Calculated properties

When cadmium germanium nitride (CdGeN2) in #33 (temperature: 300) is calculated with r2SCAN, the lattice thermal conductivity in its best direction at 300 K by the Boltzmann equation in r2SCAN is 27.41 W/(m K), the mean lattice thermal conductivity with one isotope of each element at 300 K by the Boltzmann equation in r2SCAN is 26.97 W/(m K), the share of the heat-carrying phonons' scattering that is by four-phonon collisions at 300 K by the Boltzmann equation in r2SCAN is 3.9 %, the free path beyond which half of the heat is carried at 300 K by the Boltzmann equation in r2SCAN is 502.8 nm, the lattice thermal conductivity along a at 300 K by the Boltzmann equation in r2SCAN is 23.47 W/(m K) and the lattice thermal conductivity along b at 300 K by the Boltzmann equation in r2SCAN is 27.41 W/(m K).
We ran r2SCAN on Be4HfN4 in I4/m and found that its formation energy is -1.23 eV per atom.